Simulation summary

| formula | symmetry | system | functional | remark | result |
|---|---|---|---|---|---|
| Hf3O11Sr4Ti | Pm | - | PBEsol | - | ΔH_f -3.21 eV per atom |
| V | - | (0001)-oriented film, roughly 11 Å in thickness, outermost V sites occupied by Ti | BEEF-vdW | - | work function 3.28 eV |
| ordered CuIn0.5Al0.5O2 | Pmma | Pb-on-Cu substitution (Pb_Cu) (site 1 of 2), 1 out of 8 | HSE06 | doubtful: a missing or small moment may come from starting with too little spin, or none | theoretical maximum bandgap in the neighbourhood of the Fermi energy 1.102 eV; theoretical energy gap between occupied and unoccupied states 0.000 eV |
| BiBr6CdCs | P312 | Al-on-Cd substitution (Al_Cd), 1 out of 6 | r2SCAN | - | unit cell dimension a 7.292 Å; lattice constant c 8.043 Å; mean distance between the dopant and its 6 nearest neighbours 2.516 Å; relative variation of the volume per atom -1.960 % |
| In2Te | C2/m | (001) surface, slab thickness = 12.4 Å | HSE06 | doubtful | work function 4.31 eV |
| Ca2GePd2 | C2/c | (100) surface, slab thickness = 9.4 Å | PBEsol | - | work function 3.03 eV |
| Nb10O3Se | Amm2 | - | r2SCAN+D3(BJ) | - | average distance from Se to its 6 nearest neighbors 2.837 Å |
| O2PdRb2 | Cmc2_1 | (010) surface, slab thickness = 22.3 Å | r2SCAN | - | conduction band minimum below the vacuum level 1.26 eV |
| Rh5W | Amm2 | (010) surface, slab thickness = 6.8 Å | HSE06 | - | theoretical bandgap 0.00 eV |
| Cu2Ni3Pd3Pt4 | I4/mmm | - | r2SCAN | doubtful | net magnetic moment μ 0.36 Bohr magnetons per atom |
| CdCl5Cs3 | I4/mcm | neutral Cl vacancy (V_Cl) (6-fold site), 36 atoms per supercell | PBEsol | - | net spin magnetization integrated over the cell 1 Bohr magnetons; highest spin moment of any atom 0.220 Bohr magnetons |
| ordered Hf4In0.5Ga0.5C2Te | Imm2 | - | N12 | doubtful: it includes the strain energy of another functional's geometry | mixing enthalpy with respect to P-6m2 Hf4GaC2Te and P-6m2 Hf4InC2Te 5.779 meV atom⁻¹ |